{"compound": "the reaction Al(CH3CH(CH2)CH3)(Me-amd)* → Al(CH3CH(CH2)CH3)* + Me-amd* on Al-terminated NiAl(100)", "system": "Me-amd: N,N'-dimethylacetamidinate", "method": "rev-vdW-DF2", "remark": "DFT didn't follow the whole path", "TS Al···N distance (bond cleavage) [Å]": 1.97, "ν_imag of the transition state (magnitude, slab frozen) [cm-1]": 84, "change in forward activation energy on including zero-point energy [eV]": -0.04}